Calculated properties

At the optB88-vdW//rev-vdW-DF2 level, the reaction MoH2Cp2* → MoH2(Cp)* + (Cp)* on Si-terminated tetragonal MoSi2(112) precovered with 6.1 Cl per nm² (1.65 nm² cell) (remark: the same calculation in rev-vdW-DF2 missed its lab check on clean surfaces' barriers; the surface itself rearranges; includes a transfer of charge that depends on the cell, and is probably overstated; the layer rearranges into a higher form than its reference, and a lower one may exist; the search may have missed a lower arrangement of the layer; may include a further rebuilding of the surface; DFT didn't follow the whole path) shows an E_a from the adsorbed reactant of 2.65 eV. At the ωB97M-V//ωB97X-D3(BJ) level, the gas-phase dissociation CrCp(CO)(NO)⁺ → CrCp(NO) + CO⁺ (remark: not checked against measurements; a ground state's spin is unsure; spin-contaminated) shows a dissociation energy D_0 of 8.27 eV. At the r2SCAN-D4/SMD//B3LYP-D4 with 12 explicit outer waters level, the aqueous equilibrium [Cu(H2O)4]⁺ + C10H8N2 ⇌ [Cu(C10H8N2)(H2O)2]⁺ + 2 H2O (ligand, in any protonation state: 2,2′-bipyridine) (remark: the same calculation in ωB97M-V/SMD missed its lab check; the method's mean absolute error on like measurements is 2.9 log units) shows a log10 of the stability constant at 25 °C of 12.0. At the r2SCAN level, Ru interstitial migration in Mo3 Si1 (Pm-3n, no. 223) shows a Bader atomic charge of ruthenium in the transition-state configuration of -1.25 e, a m_Ru at the TS of 0 Bohr magnetons, a V_rel (saddle point) of 25.0 Å³, a shortest Ru–Si separation in the transition-state geometry of 2.10 Å and a shortest Ru–Mo separation in the transition-state geometry of 2.25 Å. At the PBEsol level, Co (P63/mmc, no. 194) (under a constant hydrostatic pressure of 4 GPa, in tension along [0001], other stresses relaxed, stress and strain counted from the hydrostatic state) (remark: past the first instability in PBEsol) shows a μ_tot (per 2-atom cell, 12.5% tensile strain) of 3.31 Bohr magnetons, a μ_tot (per 2-atom cell, 15% tensile strain) of 3.35 Bohr magnetons, a μ_tot (per 2-atom cell, 17.5% tensile strain) of 3.38 Bohr magnetons, a μ_tot (per 2-atom cell, 20% tensile strain) of 3.41 Bohr magnetons, a μ_tot (per 2-atom cell, 22.5% tensile strain) of 3.43 Bohr magnetons and a μ_tot (per 2-atom cell, 25% tensile strain) of 3.46 Bohr magnetons. According to RPBE, grain-boundary diffusion of As along the Σ11 (113)[1-10] symmetric tilt boundary of fcc Rh (remark: the same calculation in r2SCAN missed its lab check) has a sum of migration energy along [1-10] and any defect formation energy of 2.23 eV, a sum of migration energy along [33-2] and any defect formation energy of 2.52 eV, a change in diffusion activation energy from bulk to boundary (direction of lowest activation energy) of -0.32 eV and an E_a,gb(min) − E_a,bulk + ΔE_seg of -0.77 eV. At the LAK on r2SCAN geometries level, an O atom (bonded to 2 In and 1 Ga; 3.98 Å from the defect) at an O vacancy (charge +2; the missing O was bonded to 1 In, 2 Ga and 1 Zn; nearest metals Zn at 2.4 Å, Ga at 2.5 Å, In at 2.8 Å, Ga at 2.9 Å and Ga at 3.5 Å) in amorphous InGaZnO_x (In/Ga/Zn molar ratio 3/2/1) (remark: such values missed their lab check; a learned potential made the glass) shows a ¹⁷O quadrupole coupling constant (C_Q) of 1.90 MHz. At the r2SCAN+rVV10 level, AlN(10-10) terminated by one OH per top Al and one H per top N, loaded with 6.5 HCl/nm² (0.93 nm² cell) (remark: a rebuilt layer, which a real surface needn't reach; the starting surface has a lower form) shows an initial mean Bader charge of surface N later bonded to 1 added H of -2.50 e, a mean net atomic charge (Bader) after modification, surface N with 1 added H neighbours of -2.08 e, an initial mean bond distance to back-bonded Al neighbours, intact bonds, for surface N that takes up 1 added H of 1.883 Å and a mean bond distance from surface N carrying 1 added H to its back-bonded Al neighbors, intact bonds, after modification of 1.907 Å. At the PBEsol level, wurtzite GaN with Zn on 8.33% of the cation sites and Hf on 8.33% of the cation sites ((0001) film at +2% biaxial strain, one quasi-random Ga40Zn4Hf4N48 cell, single domain) (remark: the same calculation in r2SCAN+rVV10 missed its lab check) shows an effective thin-film piezoelectric coefficient d33,f (substrate-clamped, along the surface normal) of 5.36 pm/V. At the harmonic transition-state theory on r2SCAN+rVV10//rev-vdW-DF2 level, the reaction Ir(hfac)(CO)2* → Ir(CO)2* + hfac* on Ir(211) precovered with 5.5 CH3 per nm² (1.82 nm² cell, hfac: hexafluoroacetylacetonate) (remark: the same calculation in rev-vdW-DF2 missed its lab check on clean surfaces' barriers; may be too fast, as any rise to the separated fragments isn't counted) shows a log10 k_f(200 °C) in s⁻¹ of 6.7, a log10 k_f(300 °C) in s⁻¹ of 7.8, a log10 k_f(400 °C) in s⁻¹ of 8.6 and a log10(reaction probability per collision from the gas) at 300 °C, site blocking by the layer ignored of 0.0. At the rev-vdW-DF2 in Quantum ESPRESSO on VASP's geometries level, parallel CdI2-type ZnBr2-on-SnSe2 bilayer in AbC AbC registry (sites lettered from the bottom, anions in capitals, strained to a common lattice) (remark: not checked against measurements) shows an electrostatic potential of the top vacuum region relative to the bottom one of 114.2 mV. According to G0W0@ωB97X-D3(BJ)//ωB97X-D3(BJ), gaseous MoH2F3 (name: trifluorodihydridomolybdenum) (remark: not checked against measurements) has a BE of occupied level 7 (levels counted from the highest, degeneracies grouped) of 15.3 eV, a BE of occupied level 8 (levels counted from the highest, degeneracies grouped) of 15.8 eV, a BE of occupied level 9 (levels counted from the highest, degeneracies grouped) of 16.2 eV, a BE of occupied level 10 (levels counted from the highest, degeneracies grouped) of 16.5 eV, a BE of occupied level 11 (levels counted from the highest, degeneracies grouped) of 16.9 eV and a BE of occupied level 12 (levels counted from the highest, degeneracies grouped) of 36.2 eV. At the r2SCAN+rVV10 level, the 6-cation-layer α-Al2O3(11-20) slab (corundum, R-3c) in vacuum (indexed on a 4.8 × 4.8 × 13.0 Å cell, with 1 × (O replaced by 2 Cl) on each face per 36 Å² cell) (remark: not checked against measurements) shows an average nearest-neighbour bond length in cation plane 1 counted inwards from the surface (mean of upper and lower faces) of 1.915 Å, an average nearest-neighbour bond length in cation plane 2 counted inwards from the surface (mean of upper and lower faces) of 1.889 Å and an average nearest-neighbour bond length in cation plane 3 counted inwards from the surface (mean of upper and lower faces) of 1.900 Å. At the LC-ωPBE level, a Si dangling bond (backed by two C and one O) near the interface of SiO2 on 3C-SiC(001) (0.8 Å into the 3C-SiC from interface 1, total charge 0, reaction: Si• + HF → Si-F + H) (remark: one path at one site in one model; the released atom ends up bonded, not free; not checked against measurements) shows a forward activation energy of 1.56 eV. According to G0W0@ωB97X-D3(BJ)//ωB97X-D3(BJ), gaseous TiCp2Me (name: bis(cyclopentadienyl)(methyl)titanium) (remark: not checked against measurements) has a BE of occupied level 1 (levels counted from the highest, degeneracies grouped) of 6.5 eV, a BE of occupied level 2 (levels counted from the highest, degeneracies grouped) of 8.5 eV, a BE of occupied level 3 (levels counted from the highest, degeneracies grouped) of 8.6 eV, a BE of occupied level 4 (levels counted from the highest, degeneracies grouped) of 9.0 eV, a BE of occupied level 5 (levels counted from the highest, degeneracies grouped) of 9.0 eV and a BE of occupied level 6 (levels counted from the highest, degeneracies grouped) of 9.3 eV. At the transition-state theory on RPBE//r2SCAN+rVV10 level, the ligand transfer O* + SOCl2 → O-SOCl* + Cl*, which hands Cl to a top Sc atom (originally bonded to 5 O) on clean bixbyite Sc2O3(111) (1.67 nm² cell) (remark: not checked against measurements; the ligand ends on another atom) shows a log10 of the reaction rate per free site (s⁻¹) from the gas at 1 Torr and 150 °C of -7.7, a log10 of the reaction rate per free site (s⁻¹) from the gas at 1 Torr and 250 °C of -6.1 and a log10 of the reaction rate per free site (s⁻¹) from the gas at 1 Torr and 350 °C of -5.0. At the PBEsol on HSE06 geometries level, C on P's site next to a vacancy of P in zinc-blende InP (F-43m) (charge +1, spin 1/2, about Cs symmetry) (remark: this charge is never the stable one) shows an integrated spin density summed over all C sites of 0.01 electrons, an integrated spin density summed over all In sites of 0.69 electrons and an integrated spin density summed over all P sites of 0.31 electrons. At the r2SCAN+rVV10 level, the ligand transfer F* + AlCl3 → Cl* + AlFCl2, which hands Cl to a top Al atom (originally bonded to 4 F and 2 O) on amorphous form of AlOF (1.39 nm² cell) (remark: one site of one small amorphous model; the saddle covers only part of the step; the saddle may be that of another motion; the starting site has a lower form) shows a ZPE(TS) − ZPE(adsorbed state) of 0.01 eV and a ZPE correction to the transition-state energy (vs. separated reactants) of 0.05 eV. According to r2SCAN, an O atom (bonded to 1 In, 1 Ga and 1 Zn; to 2 In, 1 Ga and 1 Zn without the defect; 2.79 Å from the defect) at interstitial H (charge +1; as a hydroxyl; nearest metals Ga at 2.3 Å, In at 2.5 Å, Ga at 2.8 Å, In at 2.9 Å and Zn at 3.0 Å) in amorphous InGaZnO_x (In/Ga/Zn molar ratio 5/1/3) (remark: such values missed their lab check; a learned potential made the glass; includes a lasting rearrangement of the glass) has a ¹⁷O quadrupole coupling constant (C_Q) of 4.71 MHz and an EFG asymmetry parameter η of 0.80. At the r2SCAN+rVV10 level, a free-standing (10-11) La2O3 slab (hexagonal, P-3m1) comprising 6 cation layers (indexed on a 3.9 × 3.9 × 6.1 Å cell, 2×1 cell, with 3 HF taken up on each face per 55 Å² cell) (remark: not checked against measurements) shows a tensile surface stress along the 7.86 Å in-plane lattice vector (compression negative) of 1.28 N/m, a surface stress perpendicular to the 7.86 Å cell edge (tensile positive) of 0.60 N/m and an unsigned shear surface stress along the cell's 7.86 Å side of 0.13 N/m. According to LDA + Kubo-Greenwood on PBEsol geometries, random substitution of ruthenium by tantalum in Ru (P63/mmc, no. 194) (12.0 per 100 lattice sites, atoms at rest, averaged over directions) has a ρ_res of 36.0 μΩ-cm and a concentration-normalised residual resistivity of the defects of 3.0 μΩ cm per % of sites. At the HSE06 (relaxed in HSE06) level, interstitial H in amorphous In-Si-Zn oxide (In:Si:Zn = 3:1:2) (remark: a learned potential made the glass; not checked against measurements; some of its traps are shallow in r2SCAN, and may ionise in a larger cell) shows a standard deviation σ across sites of the energy of H bound as O–H beside two trapped electrons with respect to hydridic H, both at charge -1 of 0.36 eV. According to HSE06-D3(BJ)//r2SCAN+rVV10, the reaction SiH2(g) + CH3* → CH2(SiH3)* (insertion in a surface bond) at a surface Si atom on 3C-SiC(001) (2×1), H-covered apart from the site (a neighbouring Si bears H, 1.52 nm² cell) (remark: not checked against measurements) has a transition-state energy relative to the adsorbed state of 0.70 eV and an E_a,rev of 3.02 eV. At the optB86b-vdW on r2SCAN geometries level, Zn in solid solution in Ni3 Si1 (Pm-3m, no. 221) (rich limits set by the pure elements or spontaneous vacancies, ignoring other compounds) (remark: the same calculation in r2SCAN missed its lab check; this route is in doubt) shows an equilibrium activation energy for diffusion by the Ni vacancy mechanism, relative to its most stable site (Ni-rich limit) of 3.27 eV and an equilibrium activation energy for diffusion by the Ni vacancy mechanism, relative to its most stable site (Si-rich limit) of 1.79 eV. According to LAK on r2SCAN geometries, an O atom (of a hydroxyl; neighbours Zn at 2.04 Å (which has 4 O), Zn at 2.05 Å (4 O), In at 2.14 Å (5 O); H at 0.979 Å; 0.98 Å from the defect) at interstitial H (charge +1; as a hydroxyl; nearest metals In at 2.5 Å, Zn at 2.5 Å, Zn at 2.6 Å, Zn at 2.8 Å and Zn at 2.8 Å) in amorphous In-Zn-O with In:Zn = 1:5 (remark: such values missed their lab check; a learned potential made the glass; includes a lasting rearrangement of the glass) has a ¹⁷O quadrupole coupling constant (C_Q) of -5.53 MHz and an EFG asymmetry parameter η of 0.54. According to r2SCAN+rVV10//rev-vdW-DF2, the reaction TiBr4* → TiBr3* + Br* on Al-terminated γ-TiAl(110) precovered with 17.5 Al per nm² (1.37 nm² cell) (remark: the same calculation in rev-vdW-DF2 missed its lab check on clean surfaces' barriers; the energy of spin polarization is rev-vdW-DF2's; the slab's lower magnetic state isn't used) has an E_a from the adsorbed reactant of 0.19 eV, an E_a,app (from the gas-phase reactant) of -1.74 eV and a difference in gas-referenced transition-state energy between the covered and clean surfaces (covered − clean) of 0.38 eV. According to HSE06, a Tc atom occupying a Ti lattice site in rutile TiO2 (P42/mnm, no. 136) (charge +2, spin 1/2, about C2 symmetry, nucleus: O with 3 Ti at 1.90 to 2.04 Å, 3.57 Å from the atom with the most spin, mean of 2 alike) (remark: the sign means little, as η is near 1) has a ¹⁷O quadrupolar coupling constant C_Q of -1.61 MHz and an EFG asymmetry parameter η of 0.93. According to HSE06 on r2SCAN geometries, an O atom (bonded to 2 In, 1 Ga and 1 Zn; 3.95 Å from the defect) at an O vacancy (charge 0; the missing O was bonded to 2 In and 1 Ga; nearest metals In at 1.6 Å, Ga at 1.7 Å, In at 2.2 Å, In at 3.1 Å and Zn at 3.5 Å) in amorphous InGaZnO_x (In/Ga/Zn molar ratio 3/1/1) (remark: such values missed their lab check; a learned potential made the glass; the sign means little, as η is near 1) has a ¹⁷O quadrupole coupling constant (C_Q) of 2.18 MHz. According to DD-r2SCAN, C on Si's site next to Sb on Si's site in diamond cubic Si (Fd-3m) (net spin 0 μB at charge +1 and 1 μB at charge 0) (remark: the pair isn't bound at some charges) has a charge-state transition level (0/1+) referenced to the VBM of 0.90 eV and a charge-state transition level (0/1+) under the CBM of 0.25 eV. At the r2SCAN+rVV10//rev-vdW-DF2 level, CH3CH2OH* dissociation to CH3CH2O* and H* on the PhEt-covered Mo(110) surface (1.7 PhEt/nm²) (1.75 nm² cell, PhEt: ethylbenzene) (remark: the same calculation in rev-vdW-DF2 missed its lab check on clean surfaces' barriers; the search may have missed a lower arrangement of the layer; any barrier to entering the layer is left out) shows an E_a,app (from the gas-phase reactant) of -0.68 eV. According to r2SCAN+rVV10//rev-vdW-DF2, dissociation of adsorbed AlH(CH3)I into adsorbed AlHI and CH3 on Al/Cu-terminated η2-CuAl(001) (axis setting b < c < a) (remark: the same calculation in rev-vdW-DF2 missed its lab check) has an E_a from the adsorbed reactant of 0.93 eV and an E_a,app (from the gas-phase reactant) of -1.42 eV. According to r2SCAN, a pair made of a Ba atom occupying a Hf lattice site and a Ta atom occupying a Hf lattice site in monoclinic HfO2 (P21/c, no. 14) (net spin 1 μB at charge 0 and 0 μB at charge -1, in a metastable form at charge -1) (remark: one charge is never the lowest (negative U); such values missed their lab check) has an effective phonon frequency ħΩ for charge state 0 in the 0/-1 configuration coordinate diagram of 18 meV, a Franck–Condon energy E_FC in final charge state -1, from the ground-state geometry of initial charge state 0 of 1.44 eV, a Huang–Rhys factor for lattice relaxation after the charge-state change 0 → -1, evaluated in charge state -1 of 58, an effective phonon frequency ħΩ for charge state -1 in the 0/-1 configuration coordinate diagram of 21 meV and a luminescence band width at 0 K for capture of an electron by the defect with charge 0 of 0.52 eV.